First-principles data

Calculations on WGaB(010) surface (space group Cmcm) with r²SCAN yield a surface energy of 1.44 J/m2.
Calculations on Sn₂Nb₂O₇(011) surface (space group Pc) with r²SCAN (remark: perhaps lowered by a distortion) yield a surface energy of 0.45 J/m2.
With r2SCAN+rVV10, we obtain for PbHgS₂(01-15) surface (space group R-3m) a surface energy of 0.46 J/m2.
Calculations on the (20-1) surface of LiAl5Sb4Te2 (space group C2) with r2SCAN+rVV10 yield a surface energy of 0.56 J/m2.
Calculations on BaBeH₂F₂(001) surface (space group Pnma) with r²SCAN yield a surface energy of 0.39 J/m2.
With r²SCAN, we obtain for BaIrSb₂(010) surface (space group Cmcm) a surface energy of 0.59 J/m2.
Calculations on NiPdTe₂Se₂(001) surface (space group Pm) (spin-paired calculation) with r2SCAN+rVV10 yield a surface energy of 0.36 J/m2.
With r²SCAN, we obtain for HfNTe(102) surface (space group P4/nmm) (remark: perhaps lowered by a distortion) a surface energy of 0.18 J/m2.
With r²SCAN, we obtain for La₂AlRhO₆(11-2) surface (space group P2₁/c) a surface energy of 1.48 J/m2.
Calculations on GaAlF₆(10-14) surface (space group R-3) with r²SCAN yield a surface energy of 1.04 J/m2.
Calculations on the (001) surface of CuAu-I ordered InGaAs2 (space group P-4m2) with r²SCAN yield a surface energy of 0.77 J/m2.
With r²SCAN, we obtain for NaCu₄Cd₂Ga₅(301) surface (space group P4/mbm) a surface energy of 0.71 J/m2.
With r²SCAN, we obtain for CaTi₂O₄(131) surface (space group Cmcm) a surface energy of 1.19 J/m2.
With rev-vdW-DF2, we obtain for tin ditelluride(01-12) surface (space group P-3m1) a surface energy of 0.33 J/m2.
Calculations on Ti₃BN(101) surface (space group Pnma) with r²SCAN yield a surface energy of 2.87 J/m2.
Calculations on Ge₂Si₅H₂(001) surface (space group Cm) with r2SCAN+D4 yield a surface energy of 0.03 J/m2.